Simulation summary

formula, system, method, remark, result
clean (100) surface of silicon with p(2×2) ordering of buckled dimers, "surface Si atom (bonded to 3 Si, and to C of the adsorbate; 0.2 Å below the adsorbate-free surface's top heavy atom) beside reacted GaMe3 (split into C2H6Ga (on Si) and CH3 (on Si)), surface coverage 0.85 nm⁻²", r²SCAN ΔSCF on r²SCAN+rVV10 geometries, "its lab check passed, but had no case like this; other products may be lower", "Si 2p3/2 binding energy (referenced to the vacuum level of the adsorbate-free surface, calibrated to one measured line) 104.36 eV; silicon 2p3/2 core-electron binding energy shift (ΔCEBE) from the same level in the substrate 0.11 eV; initial-state contribution to the Si 2p3/2 core-level shift relative to the substrate peak -0.11 eV; Si 2p3/2 XPS shift due to final-state effects, measured from the substrate's own peak 0.22 eV"
bare Si0.5Ge0.5(100) slab with surface dimers buckled in a p(2 × 2) pattern, "surface Si atom (bonded to 2 Si and Ge, and to I of the adsorbate; 0.6 Å below the adsorbate-free surface's top heavy atom) beside reacted SiH2I2 (split into H2ISi (on Ge and Si) and I (on Si)), surface coverage 0.82 nm⁻²", HSE06 ΔSCF on r²SCAN+rVV10 geometries, "its lab check passed, but had no case like this; one random arrangement of the alloy; other products may be lower", "Si 2p3/2 binding energy (referenced to the vacuum level of the adsorbate-free surface, calibrated to one measured line) 104.92 eV; silicon 2p3/2 core-electron binding energy shift (ΔCEBE) from the same level in the substrate 0.70 eV"
amorphous SiO2 with a surface fluorine density of 4.1 nm⁻², "surface Si atom (bonded to F and 2 O, and to C of the adsorbate; 1.5 Å below the adsorbate-free surface's top heavy atom) beside reacted AlMe3 (split into C2H6Al (on F and O) and CH3 (on Si)), surface coverage 0.69 nm⁻²", PBEsol ΔSCF on r²SCAN+rVV10 geometries, "its lab check passed, but had no case like this; one small patch, and a learned potential made the glass; the surface is metastable, as it has a lower form; other products may be lower", "Si 2p3/2 binding energy (referenced to the vacuum level of the adsorbate-free surface, calibrated to one measured line) 108.65 eV; silicon 2p3/2 core-electron binding energy shift (ΔCEBE) from the same level in the substrate -0.60 eV"
clean NiSi(010) slab (Miller indices referred to the Pnma cell with b shortest), "surface Si atom (bonded to 4 Ni and Si, and to Cl of the adsorbate; 0.1 Å above the adsorbate-free surface's top heavy atom) beside reacted SiCl4 (split into Cl3Si (on Ni and Si) and Cl (on Si)), surface coverage 0.89 nm⁻²", PBEsol ΔSCF on r²SCAN+rVV10 geometries, "its lab check passed, but had no case like this; the thin slab distorts; the surface is metastable, as it has a lower form; other products may be lower", Fermi-referenced Si 2p3/2 XPS binding energy calibrated to a single measured peak 100.00 eV; silicon 2p3/2 core-electron binding energy shift (ΔCEBE) from the same level in the substrate 0.23 eV